Calculated properties

Q: What does r2SCAN+SOC give for Zn2PdTi [#216]?
A: The formation enthalpy is -0.42 eV atom⁻¹.

Q: What does AM05 give for the AgNiF2 (11-20) surface [#166] (5.8 Å thick film)?
A: The maximum local spin moment is 1.615 μ_B.

Task: estimate the HSE06 result for the (11-20) surface of Pt2Pd7 [P-31m] (7.1 Å film) (remark: doubtful: it includes the strain energy of another functional's geometry).
Answer: surface energy σ 1.62 J m⁻²

Q: What does PBEsol give for a substitutional Nb impurity at the Mo site (Nb(Mo)) in Cu3MoTi4 [#123] (1 out of 4)?
A: The D(E) averaged from about 0.4 eV below to about 0.4 eV above E_F is 1.107 states/eV per atom, the spin polarisation near the Fermi level is 3.27 %, the net spin magnetization integrated over the cell is 6.924 μ_B and the maximum local spin moment is 0.566 μ_B.

Task: estimate the PBEsol result for a substitutional Zn impurity at the Ga site (Zn(Ga)) in ordered Al0.5Ga0.5N [#156] (1 out of 9) (remark: doubtful: the moment doesn't fit the electron count, so bands are partly filled on this k-mesh).
Answer: net spin magnetization integrated over the cell 0.832 μ_B and maximum local spin moment 0.106 μ_B

Task: estimate the PBEsol result for the (001) surface of Zn2ZrF8 [C2/m] (12.8 Å film).
Answer: surface energy σ 0.09 J m⁻²

Q: What does r2SCAN+D3(BJ)+SOC give for a 2D form of BiInS [#12] (2-layer stack)?
A: The electron affinity χ is 3.78 eV.

Q: What does MACE-MPA-0 (machine-learned potential) give for a substitutional Sb impurity at the S site (Sb(S)) (site 1 of 7) in Sn2Ta2S7Se [#156] (1 out of 28) (remark: doubtful: it includes the strain energy of another functional's geometry)?
A: The ΔE_sub is 1.84 eV.